{"compound": "Pt2VAl", "space_group": "P4/mmm", "method": "r2SCAN", "V_zz(Pt) [×10²¹ V/m²]": 5.91, "Pt-site field-gradient asymmetry parameter": 0.00}
{"compound": "perovskite KMgF3", "space_group": "Pm-3m", "system": "vanadium-for-Mg substitution, in the growth that favours it most", "method": "r2SCAN with HSE06 band edges", "formation energy (charge +3, Fermi level at VBM) [eV]": -8.47, "formation energy (charge +2, Fermi level at VBM) [eV]": -8.00, "formation energy (charge +1, Fermi level at VBM) [eV]": -5.36, "formation energy (charge 0, Fermi level at VBM) [eV]": 0.05, "formation energy (charge -1, Fermi level at VBM) [eV]": 10.54}
{"compound": "TiIrPtAl", "space_group": "I-4m2", "system": "193Ir Mössbauer spectrum", "method": "r2SCAN", "Ir quadrupole splitting [mm/s]": -1.18, "V_zz(Ir) [×10²¹ V/m²]": -7.67, "Ir-site field-gradient asymmetry parameter": 0.00}
{"compound": "LaIrInGa4 intermetallic", "space_group": "P4/mmm", "system": "iridium-193 Mössbauer spectra", "method": "r2SCAN", "Ir quadrupole splitting [mm/s]": 0.26, "V_zz(Ir) [×10²¹ V/m²]": 1.67, "Ir-site field-gradient asymmetry parameter": 0.00}